Calculated properties

formula	space group	functional	elastic constant C44 [GPa]	elastic constant C55 [GPa]	elastic constant C66 [GPa]	elastic constant C15 [GPa]	elastic constant C25 [GPa]	elastic constant C35 [GPa]
Ca4InGe4	C2/c	r²SCAN	36.0	36.4	40.0	2.5	-0.8	4.0
K2ZnCr2O8·2H2O	C2/c	r²SCAN	16.9	19.0	22.2	-3.0	-8.7	-4.6